HISS predicts that Hf2PtS3Se3 [Cm] has an electron band mass of 0.52 m₀.

r2SCAN gives ordered Cs0.25Rb0.75Se3 [P1] an electron band mass of 1.08 m₀.

OFR2 gives Al4AsSb3 [I-42m] an electron band mass of 0.23 m₀.

PBEsol predicts that BeZn2Hg2Te5 [Pm] has an electron band mass of 0.05 m₀.

PBEsol gives ThTlTe2Br [P21/m] an electron band mass of 0.90 m₀.

HSE06 predicts that ZnCd2In3P3Se3 [Cm] has an electron band mass of 0.10 m₀.

r2SCAN predicts that Ba2Cu3AgO4 [C2/m] has an electron band mass of 0.40 m₀.

PBEsol gives ordered Ba0.8Ca0.2Te [R-3m] an electron band mass of 0.35 m₀.

HSE06 gives ordered Ga0.5Al0.5P0.25Sb0.25As0.5 [Pm] an electron band mass of 0.16 m₀.

rVV10 gives Mo3S3SeTe2 [Cm] an electron band mass of 0.77 m₀.

LDA gives a free-standing 2D crystal of ordered PtS1.5Se0.5 [C2/m] (1 ML) (remark: doubtful) an electron band mass of 0.35 m₀.

r2SCAN predicts that scheelite ScVO4 (remark: doubtful) has an electron band mass of 3.55 m₀.

PBEsol gives a free-standing 2D crystal of SnSe [P21/m] (1 ML) (remark: doubtful: the cells may differ in a second way, such as a distortion that only some of them made, so their differences needn't come from the stated change) an electron band mass of 0.10 m₀.

optB88-vdW predicts that HfZrSn2S8 [C2/m] (remark: doubtful: the gap is so narrow that the bands may be inverted) has an electron band mass of 0.18 m₀.

HSE06 gives ordered Cs0.5Rb0.5AgS3 [C2] an electron band mass of 0.55 m₀.

r2SCAN+D3(BJ) gives a free-standing 2D crystal of TeAsCl [P63mc] (2L) an electron band mass of 0.21 m₀.

r2SCAN predicts that ordered BeHg0.5Zn0.5Se2 [Cm] has an electron band mass of 0.15 m₀.

r2SCAN gives Li2RaSnSe4 [I-42m] an electron band mass of 0.49 m₀.

r2SCAN+D3(BJ) predicts that Ga2Te5 [C2/m] has an electron band mass of 0.42 m₀.

r2SCAN gives BaIn2Ir4Sn4 [I-42m] (remark: doubtful: the gap is so narrow that the bands may be inverted) an electron band mass of 0.64 m₀.

HISS gives a free-standing 2D crystal of Sn2PtS4Se2 [Cm] (2L) (remark: doubtful) an electron band mass of 1.04 m₀.

LDA+U predicts that Ca2V2O7 [C2/m] has an electron band mass of 1.81 m₀.

HSE06 predicts that Li2AgAsS4 [I-42m] has an electron band mass of 0.65 m₀.

revTPSS predicts that ordered NbCoSi0.5Ge0.5 [P-4m2] has an electron band mass of 0.24 m₀.

PBEsol predicts that ordered Cd0.75Mg0.25S0.75Se0.25 [Pmm2] has an electron band mass of 0.14 m₀.

rVV10 predicts that ZnSe [R-3m] has an electron band mass of 0.13 m₀. When ZnSe (zincblende, F-43m) is measured, the electron mass is 0.14 m_e (300 K).

TASK predicts that CuCdHgAlS4 [I-4] has an electron band mass of 0.24 m₀.

vdW-DF-cx gives Pb4O2SBr2 [C2/m] an electron band mass of 0.26 m₀.

HSE06 gives Al2B4SbPAs4 [Cm] (remark: doubtful) an electron band mass of 0.33 m₀.

rVV10 predicts that a free-standing 2D crystal of SnPtO4 [C2/m] (3L) has an electron band mass of 1.77 m₀.

r2SCAN+D3(BJ)-ATM+SOC gives NbS2F2 [P-1] an electron band mass of 2.26 m₀.

LDA predicts that Sc2CrH6 [Fm-3m] has an electron band mass of 0.58 m₀.